## Hf₂HgI₂Br₂ (space group #12)
DFT (r2SCAN) results
remark: without LO-TO splitting
top zone-centre optical mode: 194 cm^-1

## KInH₂F₄ (space group #97)
DFT (PBEsol) results
remark: without LO-TO splitting
top zone-centre optical mode: 1508 cm^-1

## Au₂CdSiTe₄ (space group #121), in the unit cell of Au₂ZnSiTe₄
PET-OMat-S (machine-learned potential) results
remark: without LO-TO splitting
top zone-centre optical mode: 335 cm^-1

## RbLi₂ScSb₂ (space group #164)
DFT-LDA results
remark: without LO-TO splitting
top zone-centre optical mode: 446 cm^-1

## HfSnGe2O8 (space group Cm)
hybrid DFT (HSE06) results
remark: without LO-TO splitting
top zone-centre optical mode: 818 cm^-1

## Sb₂S₂Se (space group #166)
r²SCAN+D3(BJ) results
remark: without LO-TO splitting
top zone-centre optical mode: 282 cm^-1

## In2AlAs2Sb (space group I-4m2), at 3 GPa
DFT (r2SCAN) results
remark: without LO-TO splitting
top zone-centre optical mode: 345 cm^-1

## La3RhAl3Sn2 (space group P-62m)
DFT (PBEsol) results
remark: without LO-TO splitting
top zone-centre optical mode: 302 cm^-1

## TiNi₅ (space group #65)
SOGGA results
remark: without LO-TO splitting
top zone-centre optical mode: 289 cm^-1

## RuSbAs (space group #31)
DFT (PBEsol) results
remark: without LO-TO splitting
top zone-centre optical mode: 279 cm^-1

## CdB₂ZrS₃O₃ (space group #1)
DFT (PBEsol) results
remark: without LO-TO splitting
top zone-centre optical mode: 1271 cm^-1

## ScAu₂Ga (space group #225)
BEEF-vdW results
remark: without LO-TO splitting
top zone-centre optical mode: 176 cm^-1

## NaAgAl₂S₄ (space group #82)
HISS results
remark: without LO-TO splitting
top zone-centre optical mode: 457 cm^-1

## Ti₄NiPd (space group #123)
DFT (r2SCAN) results
remark: without LO-TO splitting
top zone-centre optical mode: 323 cm^-1

## Ti₆O (space group #162), [0001] axis strained uniaxially by +3.6%
hybrid DFT (HSE06) results
remark: without LO-TO splitting
top zone-centre optical mode: 484 cm^-1

## BiSbO₃ (space group #33), [100] axis strained uniaxially by -1.5%
DFT (r2SCAN) results
remark: without LO-TO splitting
top zone-centre optical mode: 669 cm^-1

## HfSnO₄ (space group #47)
DFT (PBEsol) results
remark: without LO-TO splitting
top zone-centre optical mode: 780 cm^-1

## K2O (space group P42/mnm)
PET-MAD-S 1.6 (machine-learned potential) results
remark: without LO-TO splitting
top zone-centre optical mode: 277 cm^-1

## Li₂CdI₄ (space group #111), biaxial ε∥ = -1.2%, (001) plane
r²SCAN+D3(BJ)-ATM results
remark: without LO-TO splitting
top zone-centre optical mode: 313 cm^-1

## LaAu2Ga2 (space group I4/mmm)
DFT (r2SCAN) results
remark: without LO-TO splitting
top zone-centre optical mode: 220 cm^-1

## Cu3Au-type VIr₃
MACE-MPA-0 (machine-learned potential) results
remark: without LO-TO splitting
top zone-centre optical mode: 184 cm^-1

## Be₅STe₄ (space group #160), biaxial ε∥ = +2%, (101̄0) plane
DFT (r2SCAN) results
remark: without LO-TO splitting
top zone-centre optical mode: 561 cm^-1

## Ag₂GeMoN₄ (space group #82), in the unit cell of Na₂GeMoN₄
DFT (PBEsol) results
remark: without LO-TO splitting
top zone-centre optical mode: 884 cm^-1

## Ba₃MgO (space group #221), +2% biaxial (001) strain at constant perpendicular cell length
DFT (PBEsol) results
remark: without LO-TO splitting
top zone-centre optical mode: 133 cm^-1

## ZrHfNbN3 (space group P3m1)
HSE03 results
remark: without LO-TO splitting
top zone-centre optical mode: 552 cm^-1

## ZrPtPdIn (space group F-43m)
DFT (PBEsol) results
remark: without LO-TO splitting
top zone-centre optical mode: 167 cm^-1

## BaBiO₂I (space group #107), shear strain of +2.25% between the [100] and [001] directions
DFT (r2SCAN) results
remark: without LO-TO splitting
top zone-centre optical mode: 400 cm^-1

## Rb2TeO3 (space group P321), on the lattice of Cs2TeO3
r²SCAN+D3(BJ) results
remark: without LO-TO splitting
top zone-centre optical mode: 752 cm^-1

## BaSnF₆ (space group #225), +1.6% biaxial (001) strain at constant perpendicular cell length
DFT (PBEsol) results
remark: without LO-TO splitting
top zone-centre optical mode: 565 cm^-1

## FrRbTiCl₆ (space group #216)
hybrid DFT (HSE06) results
remark: without LO-TO splitting
top zone-centre optical mode: 328 cm^-1

## Na₂ScSbTe₄ (space group #10)
DFT (r2SCAN) results
remark: without LO-TO splitting
top zone-centre optical mode: 219 cm^-1

## CaMn₂O₈ (space group #164)
r²SCAN+D3(BJ) results
remark: without LO-TO splitting
top zone-centre optical mode: 1020 cm^-1